[r²SCAN] trigonal Ga2InAs2Sb (P3m1): heat of formation = -0.27 eV atom⁻¹
[AM05] gamma-P3N5 (Imm2) (remark: doubtful: it includes the strain energy of another functional's geometry): heat of formation = -0.32 eV atom⁻¹ [experiment: P3N5 (phase not stated): formation enthalpy -71.4 kcal/mol (relative to white phosphorus)]
[PBE] chalcopyrite CdGeAs2 (I-42d) (remark: doubtful: it includes the strain energy of another functional's geometry): heat of formation = -0.08 eV atom⁻¹ [experiment: formation enthalpy -64.8 kJ/mol]
[LDA] orthorhombic ordered Sn0.5Ge0.5 (Fmmm): heat of formation = 0.17 eV atom⁻¹